DFT (r2SCAN) predicts that Gd3Si2O6Cl5 in #12 has a rigidity modulus of 28.7 GPa, a Young modulus of 73.1 GPa, a ν of 0.28, a ρ of 4.16 g/cm3, a bulk modulus of 52.4 GPa and a universal anisotropy of 1.4.
r2SCAN+rVV10 gives MgSb2 in #71 a rigidity modulus of 27.3 GPa, a Young modulus of 70.7 GPa, a ν of 0.29, a ρ of 5.73 g/cm3, a bulk modulus of 57.0 GPa and a universal anisotropy of 1.6.
DFT (r2SCAN) gives BiHf4SbAs2 in #187 a rigidity modulus of 62.1 GPa, a Young modulus of 158 GPa, a ν of 0.28, a ρ of 11.3 g/cm3, a bulk modulus of 117 GPa and a universal anisotropy of 1.1.
DFT (r2SCAN) gives CaYPtZn in Amm2 a rigidity modulus of 23.8 GPa, a Young modulus of 63.7 GPa, a ν of 0.34, a ρ of 6.93 g/cm3, a bulk modulus of 64.0 GPa and a universal anisotropy of 0.42.